DFT results

rev-vdW-DF2//r²SCAN+rVV10 predicts that the etch step (*Ge)GeCl3 + Cl(g) → *Ge• + GeCl4(g) (Cl• breaking the last Ge-Ge back bond; once the site has reacted with 2 HCl) on Ge(111) whose top-layer Ge atoms each carry one H (lateral cell area of 1.25 nm²) (remark: r2SCAN+rVV10 missed its lab check on barriers; a barrierless path may exist; its electronic state is in doubt; semilocal DFT tends to lower or remove radicals' barriers) has a barrier for the reverse step, starting from the adsorbed products of 2.13 eV and a largest cumulative energy rise from any state to a later one on the reaction and desorption pathway of 0.35 eV.
PBE0-D3(BJ)/SMD//B3LYP-D4 gives Ge–Ge bond rupture on OH⁻ attack in aqueous medium (germanium represented by the cluster Ge(GeH3)(OH)2–GeH3) (6 additional explicit water molecules, 1 M etchant, associative mechanism) (remark: this method missed its lab check) a complexation free energy at 25 °C (reactant complex minus separated reactants) of -2.9 kJ mol⁻¹, a Gibbs energy of activation for TS1 measured from the separated reactants (Ge-O formation and H transfer, 25 °C) of 32.3 kJ mol⁻¹, a ΔG(INT1, adduct) at 25 °C relative to separated reactants of 19.7 kJ mol⁻¹, a ΔG(separated reactants → TS2) for Ge–Ge bond cleavage at 25 °C of 57.2 kJ mol⁻¹, a G_rel of intermediate 2 after bond scission and attachment of a new group to the center (25 °C, reference: separated reactants) of 48.0 kJ mol⁻¹ and a ΔG(separated reactants → H-transfer TS3) at 25 °C of 62.7 kJ mol⁻¹.
HSE06 (partly with r²SCAN force constants) + T-matrix predicts that oxygen vacancies in α-Al2O3 (R-3c) (neutral charge state) (remark: not checked against measurements; a lower structure may have been missed; this charge state may not be the stable one) has a lowest resonance frequency of phonon scattering from scattering phase shifts, sharp and broad resonances alike of 5.6 THz.
harmonic transition-state theory on r²SCAN+rVV10//rev-vdW-DF2 gives the reaction Cu(hfac)(cod)* → Cu(cod)* + hfac* on Al-terminated θ-CuAl2(001) precovered with 1.6 hfac per nm² (1.83 nm² cell, cod: 1,5-cyclooctadiene, hfac: hexafluoroacetylacetonate) (remark: the same calculation in rev-vdW-DF2 missed its lab check on clean surfaces' barriers; the surface itself rearranges; the layer rearranges into a higher form than its reference, and a lower one may exist; an adsorbed state may be short-lived; it may split as it lands; the barrier may be far too high, as the path may not begin at the reactant's lowest pose; may be too fast, as any rise to the separated fragments isn't counted) a log10 of the forward rate constant in s⁻¹ at 200 °C of 3.1, a log10 of the forward rate constant in s⁻¹ at 300 °C of 5.0 and a log10 of the forward rate constant in s⁻¹ at 400 °C of 6.2.